Calculated properties

Task: estimate the r2SCAN result for AlMg₂Sc (#47).
Answer: ΔHf -0.2 eV per atom

Q: What does r2SCAN give for Sc₅As₄Te (#166)?
A: The ΔHf is -1.6 eV per atom.

Task: estimate the r2SCAN result for Cd₂Si₂SbP₃ (#5).
Answer: net magnetization 0.0 Bohr magnetons per atom

Q: What does AFQMC on cohesion (with the RPA's size correction) give for TlRb₃F₆ (#139)?
A: The auxiliary-field QMC cohesive energy E_coh is 3.49 eV per atom and the relative correlation contribution to the cohesive energy is 33.8 %.

Task: estimate the diffusion Monte Carlo on cohesion (with LDA's fixed nodes, against r2SCAN) result for weberite-type Na₂Te₂O₇.
Answer: DMC correction to E_coh -0.27 eV per atom

Task: estimate the r2SCAN result for Sc4FeAl3 (P4/mmm) (remark: the magnetic order is undecided).
Answer: largest atomic magnetic moment 2.30 μ_B, Js 0.08 T, abs(P(EF)) 21 % and E(lowest non-FM order) − E(FM) 1 meV per magnetic atom

Task: estimate the HSE06 result for HfAg₂S₃ (#64).
Answer: computed lowest direct bandgap 2.28 eV

Q: What does r2SCAN+U+rVV10 give for paramelaconite (Cu₄O₃)?
A: The net magnetization is 0.0 Bohr magnetons per atom.

Task: estimate the r2SCAN+rVV10 result for stannite CdAg₂GeSe₄ (#121).
Answer: B0 55 GPa

Q: What does G0W0 with the Bethe-Salpeter equation (from r2SCAN) give for CaTi2SnO6 (Pmc21) (remark: estimated for the indirect exciton, with the direct one at 2.95 eV)?
A: The computed Eg^opt (G0W0+BSE) is 2.80 eV.

Q: What does r2SCAN give for Ni₂CoLa₈ (#57)?
A: The calculated density is 6.58 g cm⁻³, the E_hull (compound itself excluded from the hull) is 14 meV atom⁻¹, the cohesive energy (E_coh) is 4.26 eV per atom and the density of states at the Fermi level is 0.99 per eV per atom.

Task: estimate the r2SCAN+rVV10 result for Ga₄Ge₃O₁₂ (#2).
Answer: cell volume per atom 9 Å3/atom